{"formula": "TaNb3C2", "sg": "Pmn21", "case": "neutral missing niobium atom (site 1 of 3), 24 atoms/cell", "xc": "HSE06", "DOS within ~0.4 eV of EF [states/eV per atom]": 0.340}
{"formula": "TaMo3", "sg": "P4/mmm", "case": "neutral missing molybdenum atom (site 3 of 4), 32 atoms/cell", "xc": "r²SCAN+SOC", "DOS within ~0.4 eV of EF [states/eV per atom]": 0.640}
{"formula": "Zr2Al2Si2C5", "sg": "R-3m", "case": "boron substitutional on carbon (4-fold site), 1 out of 15", "xc": "HSE06", "DOS within ~0.4 eV of EF [states/eV per atom]": 0.087}
{"formula": "CaRh2Si2", "sg": "I4/mmm", "case": "gallium substitutional on silicon, 1 out of 10", "xc": "optB88-vdW", "DOS within ~0.4 eV of EF [states/eV per atom]": 0.347}
{"formula": "Sc4PdAu2Ga", "sg": "R-3m", "xc": "LDA", "DOS within ~0.4 eV of EF [states/eV per atom]": 0.781}
{"formula": "Ag6Al5", "sg": "Cm", "xc": "v2-sregTM", "DOS within ~0.4 eV of EF [states/eV per atom]": 0.320}
{"formula": "YAg6Al4", "sg": "P-6m2", "case": "neutral silver self-interstitial, 33 atoms/cell", "xc": "LDA", "DOS within ~0.4 eV of EF [states/eV per atom]": 0.292}
{"formula": "AuAl", "sg": "Pnma", "case": "zinc substitutional on aluminum, 25% Zn doping", "xc": "HSE06", "DOS within ~0.4 eV of EF [states/eV per atom]": 0.193}